First-principles data

With ωB97X-D3(BJ), we obtain for gaseous BeO⁻ (doublet, anion of: beryllium monoxide) a distance between the beryllium and oxygen atoms of 1.367 Å. With ωB97X-D3(BJ), we obtain for gaseous Be(OH)2 (name: dihydroxoberyllium) a Be–O distance (center to ligand) of 1.434 Å and a θ_O-Be-O of 177 degrees.